Calculated properties

- BiBaTeS2 (space group Cmce, No. 64): r²SCAN+rVV10 net magnetic moment 0.00 μB/atom
- A15 Mo3Sn (space group Pm-3n): PBE net magnetic moment 0.00 μB/atom
- LaFe2Ge2 (space group I4/mmm): r²SCAN net magnetic moment 1.09 μB/atom
- antimony trioxide (Sb2O3) (space group P3, No. 143): PBE net magnetic moment 0.00 μB/atom
- WSn3O6 (space group C2/c, No. 15): r²SCAN+rVV10 net magnetic moment 0.00 μB/atom
- AgCaSi2 (space group Cmcm, No. 63): r²SCAN net magnetic moment 0.00 μB/atom
- WMnO3F3 (space group P1, No. 1): r²SCAN+U net magnetic moment 0.00 μB/atom
- HfUBa2O6 (space group C2/m, No. 12): r²SCAN+U (remark: the magnetic order is undecided) net magnetic moment 0.00 μB/atom
- SrB2O3F2 (space group P31m, No. 157): PBE net magnetic moment 0.00 μB/atom
- C3H2N2Cl12 (space group P1, No. 1): PBE+D3 net magnetic moment 0.00 μB/atom
- AgNaF3 (space group Pnma, No. 62): r²SCAN net magnetic moment 0.00 μB/atom
- SnInCsCl6 (space group Pna21, No. 33): HSEsol net magnetic moment 0.00 μB/atom
- lithium lutetium fluoride (LiLuF4) (space group I41/a, No. 88): r²SCAN+U net magnetic moment 0.00 μB/atom
- Pd2ZnO4 (space group I41/amd, No. 141): r²SCAN net magnetic moment 0.00 μB/atom
- MoAlLa2O6 (space group P21/c, No. 14): r²SCAN net magnetic moment 0.30 μB/atom
- LaIrGe3 (space group I4mm): r²SCAN net magnetic moment 0.00 μB/atom
- CrNaF3 (space group C2/c, No. 15): r²SCAN net magnetic moment 0.00 μB/atom
- LuTlCs2I6 (space group Fm-3m, No. 225): HSEsol net magnetic moment 0.00 μB/atom
- ScCuS2 (space group P3m1, No. 156): r²SCAN net magnetic moment 0.00 μB/atom
- Ga4Ti2Y (space group I4/mmm, No. 139): PBE net magnetic moment 0.00 μB/atom
- Li4Cr2RuO7 (space group P1): r²SCAN+rVV10 net magnetic moment 0.29 μB/atom
- Mg6PbO8 (space group Cmmm, No. 65): r²SCAN net magnetic moment 0.00 μB/atom
- WRuNaO6 (space group P21, No. 4): r²SCAN+U net magnetic moment 0.00 μB/atom
- Rb2CdFeF6 (space group Immm): r²SCAN+U net magnetic moment 0.00 μB/atom